Computed values

HSE06 run on AsKRb₂ (space group No. 194) finished: calculated largest eigenvalue gap in the neighborhood of the Fermi level = 0.500 eV, calculated electronic gap between occupied and empty levels = 0.500 eV
PBE0 run on CdSnZn2Te4 (space group I-4), Ga substituting for Cd, 1 in 4 (remark: doubtful) finished: net spin magnetisation per cell = 1 μB
HSEsol run on CN₃Zr₄ (space group No. 123), (110) slab, film thickness 4.6 Å finished: DOS within ~0.2 eV of EF = 0.371 states/eV per atom
r²SCAN run on Rb2Ag2ZrS2Se2 (space group C2), La substituting for Zr, 1 in 4 finished: substitutional energy = 1.6 eV
GGA-PBEsol run on CeMg (space group No. 221) finished: a-axis length = 3.770 Å; vs experiment: a = 3.898 Å (CsCl type, X-ray diffraction)
r²SCAN run on WMoRh2 (space group Pmm2), neutral Mo vacancy, 32-atom cell finished: DOS within ~0.4 eV of EF = 0.804 states/eV per atom
GGA-PBEsol run on AuCoSn₄ (space group No. 166), (11-20) slab, film thickness 13.4 Å finished: work function φ = 4.4 eV
GGA-PBEsol run on As₃Ga₇P₃Sb (space group No. 8), neutral Ga vacancy defect (v_Ga) (site 6 of 7), cell size N_atoms = 42 (remark: doubtful: it relaxed to a cell whose proportions differ from the given one's by over 8%) finished: net spin magnetisation per cell = 0.242 μB, highest spin magnetic moment among all atomic sites = 0.043 μB
SOGGA run on CGe₃Sn₂ (space group No. 8), neutral interstitial C (Cᵢ), 30-atom cell, μi = μi(pure element) (remark: doubtful: it includes the strain energy of another functional's geometry) finished: defect formation energy = 1.4 eV
TM run on EuRbS₂ (space group No. 166), (11-20) slab, film thickness 4.1 Å finished: magnetic moment = 1.5 Bohr magnetons per atom
r²SCAN run on AgBC₄NP₃ (space group No. 160) (remark: doubtful) finished: harmonic average of the effective mass of holes over crystal directions = 1.588 m_e
r²SCAN run on Fe₂GaO₉Sr₃ (space group No. 164), neutral Sr vacancy defect (v_Sr) (site 1 of 2), 45-atom cell, μi = μi(pure element) finished: defect formation energy = 9.4 eV